We ran PET-OMAD-S (machine-learned potential) on Mg2HfZn3 [P4/mmm] and found that its formation energy per atom is -0.1 eV/atom.
We ran r2SCAN on SrCaMg4As2P2 [Cmmm] and found that its formation energy per atom is -1.0 eV/atom.
We ran MS-PBEl on Y2FePt3Si4 [C222] and found that its electronic density of states near the Fermi level (within about 0.4 eV) is 0.382 states/eV per atom.
When In2AlF6 [C2/m] is calculated with SevenNet-l3i5 (machine-learned potential), the volume is 16 Å^3/atom.
We ran r2SCAN on a Vac_Pt⁰ center in IrPtGe2 [P21/m] (32-atom host supercell) and found that its avg. 1NN radial relaxation around the defect (+ outward, − inward) is -0.042 Å and its largest host-atom relaxation distance is 0.117 Å.
We ran PBEsol on a neutral H interstitial in TiNb2Zn6 [P6/mmm] (27-atom cell) and found that its electronic density of states near the Fermi level (within about 0.4 eV) is 0.541 states/eV per atom.
We ran HSE06 on the (11-20) surface of RbY2TlS4 [P-6m2] (8.0 Å film) and found that its average nearest-neighbor distance ⟨dNN⟩ is 2.743 Å, its z_max − z_min of the slab's atomic positions is 7.390 Å and its shortest interatomic distance d_min is 2.555 Å.
When a Vac_Pb⁰ center in a sheet of PbZnTe2 (36-site supercell, all Δμ = 0 relative to the elemental phases) is calculated with r2SCAN+rVV10 (remark: doubtful: it includes the strain energy of another functional's geometry), the energy of formation is 2.6 eV.
When the (1 1 0) surface of Cu2SnSSe2 [Cmc21] (thickness t = 17.6 Å) is calculated with optPBE-vdW, the conduction band minimum below the vacuum level is 5.0 eV.
We ran LDA on the (1 1 0) surface of AuAgIn [I4mm] (thickness t = 10.1 Å) and found that its electronic density of states near the Fermi level (within about 0.2 eV) is 0.303 states/eV per atom.
We ran HSE06 on a neutral P vacancy in LiBaP [P-6m2] (54-atom cell, from the pure elements) (remark: doubtful: it includes the strain energy of another functional's geometry) and found that its energy of formation is 3.8 eV.
We ran r2SCAN+SOC on a P_Nb⁰ center (site 2 of 5) in ordered Ta0.375Nb0.625P [Cm] (32-site supercell, all Δμ = 0 relative to the elemental phases) (remark: doubtful: it includes the strain energy of another functional's geometry) and found that its energy of formation is 4.8 eV.